Simulation summary

compound  space group  method  result
BiScO4  Cmmm, orthorhombic  DFT (r2SCAN)  elastic constant (C11) 394 GPa; elastic constant (C12) 6.7 GPa; elastic constant (C13) 124 GPa; elastic constant (C22) 298 GPa; elastic constant (C23) 115 GPa; elastic constant (C33) 344 GPa
Mg2Pd2Ga3  C2/m, monoclinic  DFT (r2SCAN)  elastic constant (C46) 0.2 GPa
Zr4CS5  C2/m  DFT (r2SCAN)  elastic constant (C11) 185 GPa; elastic constant (C12) 33.6 GPa; elastic constant (C13) 27.8 GPa; elastic constant (C22) 205 GPa; elastic constant (C23) 47.5 GPa; elastic constant (C33) 138 GPa
BaCaCrF7  P2/c  r2SCAN+U  elastic constant (C11) 99.0 GPa; elastic constant (C12) 48.2 GPa; elastic constant (C13) 43.3 GPa; elastic constant (C22) 93.4 GPa; elastic constant (C23) 41.2 GPa; elastic constant (C33) 131 GPa
monoclinic lanthanum disulfide  -  DFT (r2SCAN)  elastic constant (C46) 2.8 GPa
cesium hexafluoroaurate  R-3, rhombohedral  DFT (r2SCAN)  elastic constant (C11) 29.9 GPa; elastic constant (C12) 10.1 GPa; elastic constant (C13) 5.2 GPa; elastic constant (C33) 35.4 GPa; elastic constant (C44) 2.3 GPa; elastic constant (C14) 0.2 GPa
CeCuS2  P21/c  DFT (r2SCAN)  elastic constant (C11) 102 GPa; elastic constant (C12) 55.0 GPa; elastic constant (C13) 47.7 GPa; elastic constant (C22) 150 GPa; elastic constant (C23) 45.0 GPa; elastic constant (C33) 123 GPa
Sr5GeSb2  Pnma, orthorhombic  r2SCAN+rVV10  elastic constant (C44) 28.3 GPa; elastic constant (C55) 17.8 GPa; elastic constant (C66) 26.8 GPa